DFT results

trigonal ordered In0.75Al0.25P (P3m1, no. 156)
functional: PET-OMAD-S (machine-learned potential)
elastic constant C44: 27.32 GPa
νH: 0.299
Vickers hardness predicted by an empirical model: 4.830 GPa
polycrystalline longitudinal sound velocity: 5.117 km/s
transverse sound velocity vt of the polycrystalline aggregate: 2.738 km/s
θD from elastic constants: 315.2 K